We ran HSE06 ΔSCF on r2SCAN+rVV10 geometries on a Sn atom (in C2H7OSn; bonded to O and 2 C, and to O of the surface) of the adsorbed product of the step O-SnMe3* + H2O → O-SnMe2(OH)* + CH4 (earlier: SnMe4 binds at O-H and loses Me as CH4) on InGaZnO4 (amorphous, 6.9 surface OH per nm²) (at a coverage of 0.86/nm²) (remark: not checked against measurements; one small patch, and a learned potential made the glass; the surface is metastable, as it has a lower form; the product may have lower forms) and found that its core-level Sn 3d5/2 binding-energy shift (relative to Sn bonded to 4 C in gaseous SnMe4) is 0.65 eV.
We ran r2SCAN+rVV10 on the band of the symmetric Si-C stretch of CH3 bonded to Si (one mode per cell) at the reacting site after the step SiMe3(NMe2) → SiMe3* + NMe2* on bare GaAs(110) (1.4 nm² cell) (remark: the product may have lower forms) and found that its average length of the stretching bonds is 1.866 Å and its bond-projected interatomic force constant in Cartesian coordinates is 14.6 eV/Å².
We ran r2SCAN ΔSCF on an O atom (neighbours In at 2.16 Å (which has 5 O), In at 2.19 Å (5 O), In at 2.24 Å (5 O); 2.52 Å from the defect) at an O vacancy with one H 3.3 Å away (charge -1; as H on metal; the missing O was bonded to 3 In; the metals nearest to the vacant site are In at 1.4 Å, In at 1.9 Å, In at 2.3 Å, In at 3.1 Å and In at 3.8 Å) in am-In2O3 (remark: not checked against measurements; a learned potential made the glass; metals trap two of the electrons, and in HSE06 such forms are almost never as stable as charge +1; without the cell's charged background, about 0.2 eV higher per unit of positive charge) and found that its ΔBE(O 1s) relative to the O mean in the defect-free film is -1.20 eV.
When the oxidation by H2O2(aq) combined with F⁻ of the germanium-silicon bond in the GeH(SiH3)2-SiH3 cluster used to model SiGe (3 further explicit waters, etchant at 1 mol/L, its parts already together, a second alternative to the lowest path found, multistep oxidation) is calculated with ωB97M-V/SMD//B3LYP-D4 (remark: this method missed its lab check; ωB97M-V's barriers for Ge and SiGe are far above those from measured etch rates), the effective activation Gibbs energy at 25 °C (maximum rise above the lowest preceding minimum, reactants included) is 94.2 kJ/mol.
We ran r2SCAN-D4//ωB97X-D3(BJ) on the gas-phase dissociative ionization e⁻ + WCl4(OiPr)2 → WCl3(OiPr)2 + Cl⁺ + 2 e⁻ (remark: not checked against measurements) and found that its thermochemical threshold at 0 K is 15.96 eV.
When SiHCl3/C54-TiSi2(111) (Si termination, CH3CH(CH3)O precoverage 4.4 nm⁻²) (1.36 nm² surface supercell) is calculated with RPBE//rev-vdW-DF2 (remark: the same calculation in rev-vdW-DF2 missed its lab check on clean surfaces; the surface itself rearranges; the layer rearranges into a lower form than its reference; the search may have missed a lower arrangement of the layer), the binding energy to the surface (negative if bound) is 0.14 eV.
We ran r²SCAN on the Vac_{Ga}-H_{i} complex in GaP (charge -2, atom: P with 3 Ga at 2.31 to 2.32 Å, 2.2 Å from the defect) and found that its ground-state q_Bader(P) is -0.71 e and its defect-induced change in the Bader charge on phosphorus is 0.09 e.
When an O atom (bonded to 2 In and 2 Zn; 3.64 Å from the defect) at interstitial H (charge -1; as a hydroxyl; nearest metals Zn at 2.2 Å, Zn at 2.2 Å, Zn at 2.6 Å, In at 2.7 Å and In at 2.9 Å) in amorphous oxide of In and Zn in the atomic ratio 1:2 is calculated with r²SCAN (remark: not checked against measurements; a learned potential made the glass; it may ionize in a larger cell; metals trap two of the electrons, and in HSE06 such forms are almost never as stable as charge +1; without the cell's charged background, about 0.2 eV higher per unit of positive charge; with the core hole its sign may differ), the initial-state O 1s core-level binding energy shift relative to the O average in the defect-free film is -0.01 eV and the defect-induced initial-state shift in the O 1s binding energy of the same atom is -0.02 eV.
When the aqueous cleavage of the Si-N bond of Si(SiH3)3-NHSiH3 (a cluster model of silicon-rich nitride) by HF2⁻ (3 further explicit waters, etchant at 1 mol/L, associative path) is calculated with PBE0-D3(BJ)/SMD//B3LYP-D4 (remark: this method missed its lab check; the change with temperature is unreliable; ωB97M-V's Si-N barriers are far below those from measured etch rates), the log₁₀(k_TST/s⁻¹) per bond (80 °C, [etchant] = 1 M) is 3.3.
We ran LAK on r2SCAN geometries on a Zn atom (bonded to 4 O; 3.05 Å from the defect) at interstitial H (charge +1; as a hydroxyl; nearest metals Ga at 2.4 Å, Zn at 2.6 Å, Ga at 2.6 Å, Zn at 3.1 Å and Ga at 3.1 Å) in amorphous oxide of Ga and Zn in the atomic ratio 5:1 (remark: such values missed their lab check; a learned potential made the glass; includes a lasting rearrangement of the glass) and found that its electric quadrupole interaction constant C_Q(⁶⁷Zn) is -15.0 MHz.
When polar o-ZrO2 with 6.25% of the cations replaced by Sr and 3.12% of the O sites left vacant as compensation (biaxially strained (+2%) (001) film, single Zr30Sr2O62 SQS, coherent polarization reversal through the tetragonal structure) is calculated with r2SCAN+rVV10 (remark: not checked against measurements; the tetragonal structure is distorted; the reversed state isn't stable), the barrier to reach the tetragonal phase is 16.4 meV per formula unit.
When Au_{Si} in 4H-SiC (4H polytype, charge +1, spin 1, on the hexagonal site of Si, about Cs symmetry, nucleus: C with 3 Si at 1.86 Å and 1 Au at 2.12 Å, 3.47 Å from the atom with the most spin) is calculated with DD-PBE0 on HSE06 geometries (remark: the ground state is unsure), the ¹³C Fermi contact term a is 15.6 MHz, the ¹³C anisotropic hyperfine parameter b (A∥ = a + 2b) is 16.5 MHz and the spin density integrated over the atom's Voronoi cell is 0.369 electrons.
We ran HSE06 on Gd_{Si} in hafnon (HfSiO4) (remark: the carriers may be the host's own; a charge may not be stable; the host's gap may be too narrow; not checked against measurements; 4f levels left out) and found that its trap level Et − Ev (+3/+2) is 0.36 eV and its trap depth Ec − Et (+3/+2) is 6.88 eV.
We ran RPBE//rev-vdW-DF2 on WF on Si-terminated tetragonal WSi2(112) in the presence of preadsorbed oxygen (9.6 × 10¹⁴ atoms/cm²) (1.24 nm² surface supercell) (remark: the same calculation in rev-vdW-DF2 missed its lab check on clean surfaces; the surface itself rearranges; the layer rearranges into a lower form than its reference; an adsorbed state may be short-lived; the search may have missed a lower arrangement of the layer; may include a further rebuilding of the surface) and found that its formation energy referenced to solid W and gas-phase HF and H2 is -0.08 eV and its coverage-induced change in adsorption energy from the clean surface (positive if weaker) is 0.75 eV.
We ran harmonic transition-state theory on r2SCAN+rVV10//rev-vdW-DF2 on H2O2* → OOH* + H* on EtCp-precovered Ir(111) (1.9 EtCp/nm²) (1.61 nm² surface supercell) (remark: the same calculation in rev-vdW-DF2 missed its lab check on clean surfaces' barriers) and found that its log10(k1/s⁻¹), forward step, T = 200 °C is 9.8, its log10(k1/s⁻¹), forward step, T = 300 °C is 10.3 and its log10(k1/s⁻¹), forward step, T = 400 °C is 10.6.
When an orthorhombic (Pca2_1) Hf0.5Zr0.5O2(111) ferroelectric capacitor with Ru(0001) electrodes at zero bias (6 cation planes thick, ordered alloy, hcp Ru strained to fit the film, abrupt single-domain model, polarization counted from cubic fluorite, with Ge in place of all the outermost cations at its top interface, polarized toward the top interface, at the interface that the polarization points away from) is calculated with r2SCAN+rVV10 (remark: not checked against measurements; the film became distorted at an interface), the film–electrode spacing, measured from the outermost cations to the first electrode plane is 2.89 Å, the interface-plane rumpling on the electrode side is 0.14 Å, the area-normalized Bader charge of the adjacent half-electrode is 1.38 e/nm², the average net Bader charge of the outermost O in the film is -1.24 e and the greatest out-of-plane protrusion of the film's O atoms past its interfacial cation layer is 0.98 Å.
We ran GGA-PBEsol on randomly distributed substitutional Ru on Cu sites in Cu (Fm-3m, No. 225) (concentration of 5.8 per 100 host sites) and found that its density is 9.52 g/cm^3 and its ΔV/V0 vs. the defect-free crystal with equal site count (uncertainty ≥ 0.5 percentage points) is 1.7 %.
When the 13 O atoms (those within 4 Å of the defect) at an O vacancy holding one H (charge +1; as H on metal; the missing O was bonded to 3 In; nearest metals In at 1.9 Å, In at 2.3 Å, In at 2.6 Å, Zn at 3.3 Å and Zn at 3.3 Å) in amorphous oxide of In and Zn in the atomic ratio 1:1 is calculated with r²SCAN (remark: not checked against measurements; a learned potential made the glass; includes a lasting rearrangement of the glass; without the cell's charged background, about 0.2 eV higher per unit of positive charge), the site-averaged initial-state O 1s CLBE shift relative to the same sites without the defect is -0.03 eV.
When layered perovskite Sr5Ti4O13 (Ruddlesden-Popper type) with Ba occupying 1 of the Sr sites in every 2 formula units (stress-free, space group Amm2) is calculated with DD-PBE0 on r2SCAN+rVV10 geometries (remark: not checked against measurements; its symmetry isn't settled), the calculated band gap is 3.29 eV.
We ran r²SCAN on the C_{O}-H_{i} complex in ferroelectric orthorhombic HfO2 (charge +3, at a 3-fold site of O, C1 symmetry, local vibrational mode: the highest of 5, mainly a stretch of C-H) and found that its harmonic vibrational wavenumber is 3018 cm^-1, its harmonic frequency with the defect's H replaced by D is 2208 cm^-1 and its ω_harm (¹²C → ¹³C at the defect's C) is 3011 cm^-1.
We ran rev-vdW-DF2 on a bilayer of GaSe-type Ga2SSe (S-Ga-Ga-Se from the bottom) on SnS2 in AbC AccA stacking (sites lettered from the bottom, anions in capitals, strained to a common lattice) (remark: not checked against measurements) and found that its calculated band gap is 0.86 eV.
We ran RPBE//rev-vdW-DF2 on the elementary step SiH2Cl2* → SiHCl2* + H* on NiSi2(111) (Si termination) with PF3 pre-adsorbed at 1.7 per nm² (1.15 nm² surface supercell) (remark: an adsorbed state may be short-lived; the reactant is unbound in this method, so this means little) and found that its activation energy (Ea) relative to the adsorbed reactant state is 0.60 eV.
When an In atom (bonded to 4 O; to 5 O without the defect; 2.80 Å from the defect) at an O vacancy (charge 0; the missing O was bonded to 3 In and 1 Ga; nearest metals In at 1.7 Å, In at 2.3 Å, Ga at 2.5 Å, Ga at 2.8 Å and In at 2.8 Å) in amorphous In-Ga-Zn-O (In:Ga:Zn = 2:3:1) is calculated with r²SCAN (remark: such values missed their lab check, which had only other elements; a learned potential made the glass), the C_Q (e²qQ/h) of ¹¹⁵In is -182 MHz and the asymmetry ηQ of the quadrupole coupling tensor is 0.31.
When Hf0.5Zr0.5O2:(Ba,W) in the polar Pca2₁ phase, on 6.25% and 6.25% of cation sites respectively (zero external stress, single Hf14Zr14Ba2W2O64 SQS cell, concerted ferroelectric switching by O migration across the cation layers via Pbcm) is calculated with r²SCAN (remark: not checked against measurements), the polarization switching barrier is 129.8 meV per formula unit, the energy of the switched state referenced to the as-built state, dopants staying on the same sites is -1.1 meV per formula unit and the Ps along c (ΔP/2) is 81.7 μC/cm2.
We ran r2SCAN on r2SCAN+rVV10 geometries on a surface W atom (bonded to 10 W, and to W of the adsorbate; level with the adsorbate-free surface's top heavy atom; one of 2 alike) beside reacted WOCl4 (split into ClOW (on W) and 3 × Cl (on W)) on pristine tungsten (110) substrate (at a coverage of 0.88/nm²) (remark: other products may be lower) and found that its Bader atomic charge q(W) in the electronic ground state is 0.08 e and its final-state Bader charge of W, including the core-hole charge is -0.56 e.
When Te substituting for Ge at the 90° Shockley partial in Ge (Fd-3m, No. 227) (Burgers vector 1/6⟨112⟩, line along ⟨110⟩, glide plane (111), core structure: glide set, with the double-period reconstruction, one defect per 16.1 Å of line) is calculated with r²SCAN (remark: this method missed its lab check in Si), the defect–dislocation binding energy at midgap EF, q = +1 at the core and q = +2 in the bulk, positive for attraction is 0.79 eV and the dislocation binding energy of the defect with charge +1, positive if attractive is 0.94 eV.
We ran LDA on r2SCAN+rVV10 geometries on a substrate-free film of 7 cation layers cut parallel to (0001) from a wurtzite-type ZnO crystal (P63mc) (2×2 slab, 2 OH⁻ on the positive face and 2 H⁺ on the negative face, 1 Ca on the Zn sublattice of the middle layers per 36 Å² cell) (remark: not checked against measurements) and found that its solution energy (taking up rock-salt CaO and giving off wurtzite ZnO) is 0.607 eV per Ca.
When the reaction O-Hf(C5H5)(NMe2)2* + H2O → O-Hf(C5H5)(NMe2)(OH)* + HNMe2 (co-reactant's ligand exchange; following O-H* + HfCp(NMe2)3 → O-Hf(C5H5)(NMe2)2* + HNMe2; the grafted Hf is bonded to two O and one OH of the surface) on hydroxylated m-ZrO2(001) (7.5 bridging OH nm⁻²) (surface cell area 1.07 nm²) is calculated with rev-vdW-DF2//r2SCAN+rVV10 (remark: not checked against measurements), the E_ads before reaction (negative = bound) is -0.82 eV, the reaction energy with both reactants and products at infinite separation is -0.57 eV, the reaction energy at the most stable site found, from separated reactants to separated products is -1.18 eV, the E_rxn with the gaseous product still adsorbed, relative to the separated reactants is -0.55 eV and the desorption energy of the gaseous product is -0.01 eV.
We ran HSE06 on r2SCAN geometries on an O atom (bonded to 2 In and 1 Ga at 1.85 to 2.24 Å) in amorphous oxide of In and Ga in the atomic ratio 1:2 (quenched sample no. 4, free of defects) (remark: such values missed their lab check; a learned potential made the glass; the sign means little, as η is near 1) and found that its electric quadrupole coupling constant C_Q of the O-17 nucleus is 3.76 MHz.
When the third transition state in the aqueous cleavage of the Si-N bond of Si(NH2)2(OH)-NHSiH3 (a cluster model of silicon nitride) by HF2⁻ (6 further explicit waters, etchant at 1 mol/L, associative path; at this point: Si-N breaks) is calculated with ωB97M-V/SMD//B3LYP-D4, the Wiberg bond order (WBO) of the silicon–nitrogen bond to the leaving group is 0.18, the central Si atomic charge (IAO) is 1.82 e and the IAO-derived partial atomic charge on the N being displaced is -0.97 e.
We ran r2SCAN+rVV10 on an unsupported orthorhombic GeO2(100) film (α-PbO2 type, Pbcn, 12 cation layers) (pristine surface, indexed using lattice parameters 4.3, 5.3 and 4.8 Å) (remark: not checked against measurements) and found that its avg. cation Bader charge, cation layer no. 1 from surface, avg. of both faces is 2.46 e, its avg. cation Bader charge, cation layer no. 2 from surface, avg. of both faces is 2.58 e, its avg. cation Bader charge, cation layer no. 3 from surface, avg. of both faces is 2.58 e, its avg. cation Bader charge, cation layer no. 4 from surface, avg. of both faces is 2.58 e, its avg. cation Bader charge, cation layer no. 5 from surface, avg. of both faces is 2.58 e and its avg. cation Bader charge, cation layer no. 6 from surface, avg. of both faces is 2.58 e.
We ran HISS on an S vacancy with added H near the interface of amorphous HfO2 on monolayer MoS2 (1.5 Å into the monolayer MoS2 from interface 1) (remark: one site in one model; not checked against measurements) and found that its detachment energy of hydrogen as a free atom, with the charge state staying at -2 is 2.26 eV.